DFT results

bare W(110) versus amorphous Si₃N₄ with surface densities of 4.3 nm⁻² NH₂ and 4.3 nm⁻² NH, initial uptake of bis(cyclopentadienyl)dimethylhafnium after the inhibitor aniline (100 Pa; a full layer wherever it stays), precursor at 10 Pa; transition-state theory on optB88-vdW//r²SCAN+rVV10 (no better than guessing on published processes) (remark: r2SCAN+rVV10 missed its lab check on sticking probabilities; first steps on ideal surfaces, not a film's selectivity; one patch of a glass that a learned potential made; the slab has a lower form; this approach missed its lab check on selectivity; uptake on W(110) is rough); decadic logarithm of the uptake rate ratio r(W(110))/r(Si₃N₄) at 150 °C: 2.5; decadic logarithm of the uptake rate ratio r(W(110))/r(Si₃N₄) at 250 °C: 1.8; decadic logarithm of the uptake rate ratio r(W(110))/r(Si₃N₄) at 350 °C: 1.4